First-principles data

BEEF-vdW gives the (100) MoRh₂Cu surface in I4/mmm (7.7 Å film) a WF of 5.0 eV. DFT (PBEsol) gives the (11-20) surface of Ir2InO6 in P-31m (10.2 Å film) (remark: doubtful: the cells may differ in a second way, such as a distortion that only some of them made, so their differences needn't come from the stated change) an E_surf of 1.4 J/m2. PET-OMAD-S (machine-learned potential) predicts that the point defect Sn_In (site 2 of 2) in La₉In₃O₂ in P3̄m1 (1 in 6) has an energy of substitution of -0.8 eV. HSE06 hybrid DFT predicts that the point defect Se_Sb in K₂Pb₂AsSb in P3m1 (1 in 4) has a computed largest eigenvalue gap in the neighborhood of the Fermi level of 0.610 eV and a computed occupied-unoccupied gap of 0.000 eV.